Calculated properties

TM predicts that CsVAs2S7 (C2) has a calculated electronic band gap of 0.51 eV.

r2SCAN meta-GGA predicts that Zn3Al2Te6 (R3) has a conduction-band effective mass of 0.17 mₑ.

HSE06 hybrid DFT gives Sr6Zn5Al(010) (Cmmm) (film 16.2 angstroms in thickness) a calculated electronic band gap of 0.00 eV.

HSE06 hybrid DFT predicts that a neutral Sn-on-Se antisite (next to 3 Pb and 3 Sn) in Pb2SnS2Se (P1) (36-atom cell) has a calculated largest energy gap near the Fermi level of 0.597 eV and a calculated HOMO-LUMO energy gap ΔEHL of 0.597 eV.

HSE06 hybrid DFT gives InSb5Te9 (P3m1) a calculated largest energy gap near the Fermi level of 0.248 eV and a calculated HOMO-LUMO energy gap ΔEHL of 0.248 eV.

r2SCAN meta-GGA gives a sulfur atom occupying an oxygen lattice site (S_O) in ilmenite-type LN (site fraction 1/24) an energy of substitution of 3.57 eV.

r2SCAN meta-GGA predicts that a bromine atom occupying a sulfur lattice site (Br_S) in AgCuS (copper silver sulfide) (Cmcm) (site fraction 1/8) has a calculated HOMO-LUMO energy gap ΔEHL of 0.000 eV.

DFT (PBEsol) predicts that a phosphorus atom occupying a nitrogen lattice site (P_N) (next to 3 Cr and 3 Ti) in CrTi2ZrN4 (R3m) (site fraction 1/16) has an energy of substitution of 2.74 eV.

r2SCAN meta-GGA gives a neutral aluminum-on-magnesium antisite (Al_Mg) (next to 4 Al, 9 Mg and 1 Sr) in SrMg7Al5 (Cm) (26-atom simulation cell) an electronic DOS in a window of about ±0.4 eV centered on the Fermi energy of 0.372 states/eV per atom.

PET-OMAD-S (machine-learned potential) gives the (001) surface of Sc2W2C3 (C2/m) (10.3 Å film) a surface energy σ of 2.13 J/m2.

DFT (PBEsol) gives Sr4IrPd(001) (C2/c) (film 9.6 angstroms in thickness) an electronic DOS in a window of about ±0.2 eV centered on the Fermi energy of 0.719 states/eV per atom.

r2SCAN meta-GGA gives In5Sn2(001) (C2/m) (film 22.1 angstroms in thickness) (remark: doubtful) an electronic DOS in a window of about ±0.2 eV centered on the Fermi energy of 0.457 states/eV per atom.

HSE06 hybrid DFT predicts that a neutral As interstitial in In3GaAs4 (Pm) (32-atom cell, from the pure elements) (remark: doubtful: it includes the strain energy of another functional's geometry) has a ΔEf of 2.31 eV.

DFT (PBEsol) gives a neutral copper-on-palladium antisite (Cu_Pd) in Sc4PdCu2Ga (R-3m) (32-atom simulation cell) an electronic DOS in a window of about ±0.4 eV centered on the Fermi energy of 0.761 states/eV per atom.

r2SCAN+D3(BJ) gives a chlorine atom occupying an oxygen lattice site (Cl_O) in SrRu2O6 (P-31m) (site fraction 1/18) a net spin magnetic moment per cell of 5 Bohr magnetons and a highest spin moment of any atom of 1.584 Bohr magnetons.

r2SCAN+rVV10 gives CaTlTeI (R3m) a directional harmonic mean hole mass ⟨1/mh*⟩⁻¹ of 0.466 mₑ.